The reaction O-[C3H9Si]* + Al(iBu)3 → O-Al(iBu)2* + [C3H9Si]iBu (Al(iBu)3 = triisobutylaluminium) at a full inhibitor layer of (dimethylamino)trimethylsilane (bound by SiMe3(NMe2) + H* → SiC3H9* + C2H7N; 2.8 per nm²) on a-SiO2 with an OH site density of 4.1 sites/nm² (surface cell area 1.45 nm²) was studied in rev-vdW-DF2//r2SCAN+rVV10 (remark: not checked against measurements; from a constrained structure, not a true saddle; one patch of a glass that a learned potential made; the slab has a lower form), where its apparent barrier (transition state vs. separated reactants) equals 1.74 eV and its ΔE‡ (from the adsorbed state) equals 2.40 eV.
The reaction MoCl5 → MoCl4* + Cl* at a full inhibitor layer of octylphosphonic acid (bound by OctPO3H2 → OctPO3H2*; 4.5 per nm²), less one molecule per cell, on a-Al2O3 with an OH site density of 7.2 sites/nm² (A = 1.11 nm², P = 10 Pa) was studied in transition-state theory on optB88-vdW//r2SCAN+rVV10 (remark: not checked against measurements; a product has no bond to the surface, and might desorb; a surface atom is drawn up, over an unknown barrier; an unconfirmed saddle; one patch of a glass that a learned potential made; the reference layer relaxed to a lower form; the slab has a lower form; with estimated vibrations), where its log10(r_net / s⁻¹) per site at 250 °C, competing reactions neglected equals -10.1, its log10(r_net / s⁻¹) per site at 400 °C, competing reactions neglected equals -8.4 and its log10(r_net / s⁻¹) per site at 550 °C, competing reactions neglected equals -7.4.